| crystal | space group | case | functional | remark | result |
|---|---|---|---|---|---|
| amorphous Ta2O5 surface with an OH density of 4.7 nm⁻² | - | inhibitor layer of aniline (bound by aniline + OH* → C6H6N* + H2O), lateral cell area 1.27 nm², 0.8 molecules per square nanometre | r²SCAN+rVV10 | one patch of a glass that a learned potential made; the slab has a lower form | mean N-Ta bond length to the surface 2.09 Å; mean Bader charge summed over the atoms of a molecule's largest adsorbed fragment -0.56 e; difference in cell dipole moment, inhibited minus uninhibited surface (positive if its positive end points outward) -0.19 e Å |
| BMe3 adsorbed on Ru(0001), with a quarter layer of O in hcp hollows (2×2) | - | coverage 0.99 per nm², intact | r²SCAN+rVV10 | - | Bader charge on the adsorbate (net, positive for electron loss) 0.08 e; work function shift upon adsorption 0.07 eV |
| SiH2Cl(ads) → SiH2(ads) + Cl(ads) on Ni-terminated δ-Ni2Si(100) (axes b < a < c) | - | - | RPBE//rev-vdW-DF2 | - | reaction barrier measured from the adsorbed reactant 0.49 eV |
| rhombohedral GaInZnO4 | No. 160 | O vacancy, 1×10^20 uncharged defects per cm³ at O positions with 1 Ga and 3 Zn in the first shell, ordered lattice, mean over all directions | PBEsol (partly with r²SCAN force constants) + T-matrix and Boltzmann transport | the same calculation in r2SCAN missed its lab check; the real, disordered material conducts heat much less well; probably a little high, from the phonon mesh; a lower structure may have been missed; this charge state may not be the stable one | suppression of the phonon thermal conductivity at 300 K 27 %; increase in inverse thermal conductivity at 300 K 16 m K/kW |
| In2O3:H (Ia-3, 4.17% of O sites, [H] = 1.9×10²¹ cm⁻³) | - | without spin-orbit coupling, periodic arrangement of neutral dopant atoms, undoped bulk r2SCAN cell dimensions | LAK on r²SCAN geometries | not checked against measurements; the Fermi level is uncertain | Fermi energy EF above the conduction-band minimum (CBM) 1.201 eV |
| amorphous indium gallium zinc oxide with an atomic ratio of In:Ga:Zn = 5:1:3 | - | O atom (bonded to 1 In and 2 Ga; 2.80 Å from the defect) at interstitial H (charge -1; as a hydroxyl; nearest metals Ga at 2.4 Å, Ga at 2.6 Å, Zn at 2.6 Å, In at 2.7 Å and In at 2.8 Å) | DFT-r2SCAN | such values missed their lab check; a learned potential made the glass; it may ionize in a larger cell; metals trap two of the electrons, and in HSE06 such forms are almost never as stable as charge +1; includes a lasting rearrangement of the glass | C_Q(¹⁷O) 4.26 MHz; quadrupolar asymmetry parameter ηQ 0.46 |
| LaF3 (0001) | - | reaction La(C2H5)2* + F* + C2H6(g) → La(C2H5)3* + HF(g) at a top La atom (originally bonded to 9 F), 1.33 nm² supercell | ωB97M-V//r²SCAN+rVV10 | not checked against measurements; a state may be metastable | ΔE_rxn for the ligand-uptake step 4.58 eV |
| the gas-phase dissociation Ru(NH3)⁺ → Ru + NH3⁺ | - | - | ωB97M-V//ωB97X-D3(BJ) | not checked against measurements; an atom's spin-orbit lowering may be too small | energy change on dissociation at 0 K 5.12 eV |
| gaseous HfCl(NH3)⁻ | - | triplet, anion of: amminechlorohafnium | r²SCAN-D4//ωB97X-D3(BJ) | the singlet is spin-contaminated, so the true gap is probably about twice this; a ground state's spin is unsure; more diffuse functions might bind the anion more | Eel(S = 0) − Eel(S = 1) 0.11 eV |
| amorphous indium gallium zinc oxide with an atomic ratio of In:Ga:Zn = 5:1:6 | - | O atom (bonded to 1 In, 2 Ga and 1 Zn; 3.04 Å from the defect) at an O vacancy (charge 0; the missing O was bonded to 1 In, 1 Ga and 1 Zn; nearest metals Ga at 1.5 Å, Zn at 1.7 Å, In at 2.4 Å, Zn at 3.2 Å and In at 3.7 Å) | HSE06 on r²SCAN geometries | such values missed their lab check; a learned potential made the glass | C_Q(¹⁷O) -2.55 MHz |
| amorphous indium gallium zinc oxide with an atomic ratio of In:Ga:Zn = 2:3:1 | - | O atom (bonded to 1 In and 2 Ga; 2.83 Å from the defect) at an O vacancy holding one H (charge +1; as H on metal; the missing O was bonded to 1 In and 2 Ga; nearest metals Ga at 1.7 Å, In at 2.0 Å, Ga at 2.8 Å, Ga at 2.9 Å and Ga at 3.3 Å) | DFT-r2SCAN | such values missed their lab check; a learned potential made the glass | C_Q(¹⁷O) -6.29 MHz; quadrupolar asymmetry parameter ηQ 0.83 |
| yttrium aluminum garnet (Al5Y3O12) | - | W at the Al position, site 16a, first coordination shell 6 × O, average site–O distance 1.92 Å | r²SCAN with HSE06 band edges | such peaks were too low in GaN | vertical emission energy for radiative hole capture by the +1 state 2.38 eV |
| SnO2 (P42/mnm) heavily doped with W to 1.1×10²¹ cm⁻³ (4.17% substitution of Sn) | - | without spin-orbit coupling, periodic arrangement of neutral dopant atoms, undoped bulk r2SCAN cell dimensions | LAK on r²SCAN geometries | not checked against measurements; dopant states pin the Fermi level, so the carrier count is an estimate | spin magnetic moment per dopant atom 1.3 μ_B; local spin moment m_W 1.03 μ_B; spin moment on the atoms adjacent to W -0.04 μ_B |
| gaseous CoI3 | - | name: cobalt triiodide | ωB97M-V//ωB97X-D3(BJ) | not a one-electron transition, so may not be a spectrum's first strong band | anion relaxation energy (E_relaxed − E_neutral geometry) -0.32 eV |
| bare m-HfO2(-111) surface | - | ordered monolayer of the sulfonic acid C8H18O3S (R-SO3H → RSO3* + H*, R = octyl, H* on a surface anion), 2-molecule cell, 4.58 molecules/nm² | optB88-vdW on rev-vdW-DF2 geometries | this kind of calculation missed its lab check; such changes were mostly too negative | surface-dipole contribution to the work function change on coating (vacuum-level step, no band bending) -0.68 eV |
| bare Mo(110) | - | trimethylamine adsorbed, 1.12 nm² cell, gas at 10 Pa | transition-state theory on optB88-vdW//r²SCAN+rVV10 | not checked against measurements | log10 of the equilibrium fractional coverage by the intact molecule at 250 °C, ignoring reactions -1.4 |
| amorphous In-Zn oxide (In:Zn = 1:1) | - | Zn atom (neighbours O at 1.96, 1.97, 2.03, 2.09 and 2.35 Å; nearest metal Zn at 2.95 Å; 2.41 Å from the defect) at interstitial H (charge +1; as a hydroxyl; nearest metals Zn at 2.2 Å, Zn at 2.4 Å, Zn at 2.5 Å, In at 2.6 Å and In at 2.7 Å) | DFT-r2SCAN | not checked against measurements; a learned potential made the glass; includes a lasting rearrangement of the glass; without the cell's charged background, about 0.2 eV higher per unit of positive charge; with the core hole its sign may differ | initial-state Zn 1s core-level binding energy shift relative to the Zn average in the defect-free film -0.32 eV; defect-induced initial-state shift in the Zn 1s binding energy of the same atom -0.34 eV |
| bare α-Al2O3(0001) | - | surface O atom (bonded to 4 Al; 0.1 Å below the adsorbate-free surface's top heavy atom) beside the adsorbed product of the step MoCl5 → MoCl4* + Cl*, coverage 0.73 per nm² | r²SCAN ΔSCF on r²SCAN+rVV10 geometries | its lab check passed, but had no case like this; the product may have lower forms | O 1s binding energy (referenced to the vacuum level of the adsorbate-free surface, calibrated to one measured line) 536.52 eV; EB(O 1s) − EB(substrate O 1s) 1.18 eV; ΔBE_initial(O 1s) vs. substrate peak 0.86 eV; O 1s XPS shift due to final-state effects, measured from the substrate's own peak 0.32 eV |
| unsupported 6-cation-layer (010) slab cleaved from ferroelectric o-ZrO2 (Pca21) | - | c as the polar axis, uptake of 1 HCl per surface in a 27 Å² cell | r²SCAN+rVV10 | not checked against measurements | interlayer relaxation between cation layers 1 and 2 relative to the bulk (numbered from the surface, averaged over both faces) -1.0 %; interlayer relaxation between cation layers 2 and 3 relative to the bulk (numbered from the surface, averaged over both faces) 0.3 %; interlayer relaxation between cation layers 3 and 4 relative to the bulk (numbered from the surface, averaged over both faces) -0.5 % |
| P-doped 3C-SiC (F-43m) with 3.12% of the C sites substituted (1.5×10²¹ cm⁻³) | - | without spin-orbit coupling, periodic arrangement of neutral dopant atoms, undoped bulk r2SCAN cell dimensions | LAK on r²SCAN geometries | not checked against measurements | height of the Fermi level above the conduction band bottom in the undoped crystal with the same free-electron density and a uniform neutralising background 0.631 eV |
| Mo_3 cluster adsorbed on a freestanding MoS2 monolayer with a top-side S vacancy concentration of 1/16 | - | most stable cluster geometry obtained, surface reaction not included | rev-vdW-DF2 | the same calculation in r2SCAN+rVV10 missed its lab check; rests on an intact structure that is metastable against reacting with the surface; the flat form isn't level | formation energy per metal atom (reference: bulk metal) 2.45 eV; Eb = (E_slab + n E_atom − E_cluster/slab)/n 4.31 eV |
| second transition state in the aqueous cleavage of the Si-Si bond of Si(OH)2F-SiH3 (a cluster model of silicon) by OH⁻ | - | 3 further explicit waters, etchant at 1 mol/L, associative path; at this point: Si-Si breaks | B3LYP-D4/C-PCM | - | Si–Si distance to the leaving group 3.093 Å; magnitude of the imaginary wavenumber 129 cm⁻¹ |
| C diffusion along the coincidence interface of Rh(111) with Al-terminated α-Al2O3(0001) | - | matched at 3:1 surface cells, rotated by 30°, Al2O3 strained by -2.2% and -2.2% | DFT-r2SCAN | this method missed its lab check; an idealized interface; the cell's two interfaces act on each other across the thin layer | energy difference between substitutional C and the most stable state of C there 0.39 eV; E(C_i) − E(most stable C state there) 0.00 eV |
| La on the Hf sublattice at the 180° domain boundary on (010) in polar orthorhombic HfO2 (Pca2_1, No. 29) | - | DW type: locally Pbca with tetragonal pattern inverted and no polar-layer offset, charge: -1, defect position in nonpolar parent cell: (0, 0, 0), DW area per defect: 106 Å², DW motion: O through the cation plane | r²SCAN+rVV10 | not checked against measurements; uncorrected for its images' field, which can attract the wall | energy barrier for the domain wall to step through the defect in the easier direction 1.544 eV; harder-direction activation barrier for a domain-wall step across the defect 1.656 eV; largest overall uphill energy for the domain wall to get past the defect, easier of the two directions 1.698 eV; overall energy barrier for the domain wall to pass the defect, harder direction 1.786 eV |